First-principles data

NaCa2GeO4F (No. 62), ion: H, by: interstitial, directions: 3 by HSE06 (on a learned potential's structures, which DFT didn't relax again where its forces were small, with any size correction from that potential's own relaxations, and in HSE06's lattice) → migration barrier for interstitial H in all three directions, by HSE06 0.937 eV
MgHfO3 (No. 161) by HSE06 (on a learned potential's structures, which DFT didn't relax again where its forces were small, with any size correction from that potential's own relaxations, and in HSE06's lattice) → migration barrier for interstitial H in all three directions, by HSE06 0.757 eV
MgSiO3 post-perovskite (No. 63) by a search for hops corrected in HSE06 (with a learned potential, which alone relaxed some or all structures) → migration barrier for interstitial H in all three directions, by HSE06 1.192 eV
SrGa2B2O7 (No. 63) by HSE06 (on a learned potential's structures, which DFT didn't relax again where its forces were small, with any size correction from that potential's own relaxations, and in HSE06's lattice) → migration barrier for interstitial H in all three directions, by HSE06 0.458 eV
scheelite-type CaWO4 by HSE06 (on a learned potential's structures, which DFT didn't relax again where its forces were small, with any size correction from that potential's own relaxations, and in HSE06's lattice) → migration barrier for interstitial H in all three directions, by HSE06 0.526 eV
Ca2V3O8 (No. 12) by HSE06 (on a learned potential's structures, which DFT didn't relax again where its forces were small, with any size correction from that potential's own relaxations, and in HSE06's lattice) → migration barrier for interstitial H in all three directions, by HSE06 0.876 eV
Y3In5O12 (Ia-3d) by a search for hops corrected in HSE06 (with a learned potential, which alone relaxed some or all structures) → migration barrier for interstitial H in all three directions, by HSE06 0.591 eV
MnTiO3-I by HSE06 (on a learned potential's structures, which DFT didn't relax again where its forces were small, with any size correction from that potential's own relaxations, and in HSE06's lattice) → migration barrier for interstitial H in all three directions, by HSE06 0.635 eV
Ba3GeO5 (No. 140) by HSE06 (on a learned potential's structures, which DFT didn't relax again where its forces were small, with any size correction from that potential's own relaxations, and in HSE06's lattice) (remark: here with no correction for the supercell's size) → migration barrier for interstitial H in all three directions, by HSE06 1.238 eV
M-LiTa3O8 by a search for hops corrected in HSE06 (with a learned potential, which alone relaxed some or all structures) → migration barrier for interstitial H in all three directions, by HSE06 1.022 eV
orthorhombic GdAlO3 by a search for hops corrected in HSE06 (with a learned potential, which alone relaxed some or all structures) → migration barrier for interstitial H in all three directions, by HSE06 0.578 eV
MgZn2(AsO4)2 (P21/c) by HSE06 (on a learned potential's structures, which DFT didn't relax again where its forces were small, with any size correction from that potential's own relaxations, and in HSE06's lattice) (remark: here with no correction for the supercell's size) → migration barrier for interstitial H in all three directions, by HSE06 0.881 eV
NaPO3 (P-1), ion: H, by: interstitial, directions: 3 by a search for hops corrected in HSE06 (with a learned potential, which alone relaxed some or all structures) (remark: here with no correction for the supercell's size) → migration barrier for interstitial H in all three directions, by HSE06 0.581 eV
Ba2InNbO6 (Fm-3m), ion: H, by: interstitial, directions: 3 by a search for hops corrected in HSE06 (with a learned potential, which alone relaxed some or all structures) → migration barrier for interstitial H in all three directions, by HSE06 0.42 eV
samarium gallium garnet (Sm3Ga5O12) by a search for hops corrected in HSE06 (with a learned potential, which alone relaxed some or all structures) → migration barrier for interstitial H in all three directions, by HSE06 0.42 eV
Zr3GeO8 (I-42m), ion: H, by: interstitial, directions: 3 by a search for hops corrected in HSE06 (with a learned potential, which alone relaxed some or all structures) → migration barrier for interstitial H in all three directions, by HSE06 1.001 eV